r²SCAN+rVV10 gives monoclinic LaCuMgTe3 [P21/m] an average net Bader charge per La atom of 1.70 e, an average net Bader charge per Cu atom of 0.12 e, an average net Bader charge per Mg atom of 1.65 e and an average net Bader charge per Te atom of -1.16 e. r2SCAN gives tetragonal Ca2LaSnO [P4/mmm] an absolute value of eQV_zz/h at the lanthanum nucleus of 46.3 MHz, a frequency of the uppermost La NQR line of 9.92 MHz, a main component Vzz of the EFG tensor at Sn of 6.68 ×10²¹ V/m², an asymmetry parameter of the electric field gradient at Sn of 0.00, a main component Vzz of the EFG tensor at O of -1.97 ×10²¹ V/m² and an asymmetry parameter of the electric field gradient at O of 0.00. r2SCAN predicts that GaAl2(PO4)3 [C2] has an electron effective mass at 2° from the a axis of 0.54 m0, a me* along b of 0.62 m0 and an electron effective mass at 2° from c* of 0.72 m0. r2SCAN gives monoclinic Ni2RhSi2 [C2/m] a theoretical band gap of 0.00 eV. r2SCAN predicts that Sr2CaAg9 [R-3m] has an electronic DOS at the Fermi energy of 0.34 per eV per atom. r2SCAN gives orthorhombic Y3S4 [Cmmm] an average net Bader charge per Y atom of 1.93 e and an average net Bader charge per S atom of -1.44 e. r2SCAN predicts that monoclinic Sc2GaGe [P21/m] has a CIELAB lightness L* of 73, a color coordinate a* of -5, a b* of 1 and a C* (CIELAB color) of 5. r²SCAN+U predicts that triclinic MnCmGeO5 [P-1] has a distance between the nearest germanium and oxygen atoms of 1.74 Å, a distance between the nearest manganese and oxygen atoms of 1.87 Å and a shortest Cm–O bond length of 2.30 Å. r2SCAN predicts that monoclinic ZrNbMn4 [C2/m] has an elastic stiffness constant C46 of 0.4 GPa. r2SCAN predicts that Nb2CoIrGe2 [Pm] has a mean atoms-in-molecules (AIM) basin volume for Nb of 14.2 Å^3, a mean atoms-in-molecules (AIM) basin volume for Co of 14.3 Å^3, a mean atoms-in-molecules (AIM) basin volume for Ir of 22.0 Å^3 and a mean atoms-in-molecules (AIM) basin volume for Ge of 17.4 Å^3. r2SCAN gives monoclinic Ca3MgZn3 [C2/m] an electronic DOS at the Fermi energy of 0.69 per eV per atom. r2SCAN predicts that tetragonal Ca2LaAu2 [P4/mbm] has a reflectance at 450 nm of 54 %, a reflectance at 550 nm of 58 %, a reflectance at 633 nm of 59 % and a reflectance at 650 nm of 59 %. r2SCAN predicts that monoclinic CsLaPdO3 [C2/m] has a theoretical min. direct gap of 1.17 eV. r²SCAN+rVV10 gives monoclinic Pt(NO3)2 (platinum dinitrate) [P21/c] a first-order pressure coefficient of the electronic gap of -71.2 meV/GPa, a theoretical band gap volume deformation potential of 1.93 eV, a theoretical dE_g^dir/d ln V of 1.86 eV and a B of 27.1 GPa. r2SCAN gives orthorhombic CaLaRhAu [Amm2] an electron occupation of the 5d subshell per gold atom of 9.7 and an occupied Au 5d band center relative to the Fermi level of -5.04 eV. r²SCAN+rVV10 gives cubic Fr2TlAgI6 [Fm-3m] a main component Vzz of the EFG tensor at Fr of 0.00 ×10²¹ V/m², a main component Vzz of the EFG tensor at Tl of 0.00 ×10²¹ V/m², a main component Vzz of the EFG tensor at Ag of 0.00 ×10²¹ V/m², a main component Vzz of the EFG tensor at I of 55.8 ×10²¹ V/m², an asymmetry parameter of the electric field gradient at I of 0.00 and an absolute value of eQV_zz/h at the iodine nucleus of 928 MHz. r²SCAN+rVV10 gives orthorhombic RbCuMgSe2 [Cmme] a c-axis electron effective mass of 0.40 m0, an electron effective mass along a of 0.43 m0 and a me* along b of 0.43 m0. r²SCAN+rVV10 gives KLiPbCl4 [P21/m] a cell volume per atom of 25.9 Å^3/atom. r2SCAN predicts that orthorhombic BaAu7Ge2 [Cmmm] has a Fermi-level DOS including spin-orbit effects of 0.26 per eV per atom. r2SCAN gives tetragonal Ni2Cu7Zn3 [I4/mmm] a theoretical band gap of 0.00 eV. r2SCAN gives orthorhombic ScZrAg6 [Pmm2] a hyperbolic bandwidth of 0.00 eV and an average imaginary part of the interband relative permittivity (800–2500 nm) of 32. r2SCAN predicts that Tl [Fm-3m] has an ε2^inter(3 eV) of 5.5 and an ε2^inter(5 eV) of 3.7. r2SCAN gives tetragonal LaCu2GaAl [I-4m2] an absolute value of eQV_zz/h at the copper nucleus of 6.34 MHz, a frequency of the uppermost Cu NQR line of 3.49 MHz, a main component Vzz of the EFG tensor at Ga of -3.83 ×10²¹ V/m², an asymmetry parameter of the electric field gradient at Ga of 0.00, an absolute value of eQV_zz/h at the gallium nucleus of 15.8 MHz and a frequency of the uppermost Ga NQR line of 7.91 MHz. r2SCAN predicts that tetragonal Y2Cu3Zn4Al [P-4m2] has a CIELAB lightness L* of 84, a color coordinate a* of 2, a b* of 23 and a C* (CIELAB color) of 23.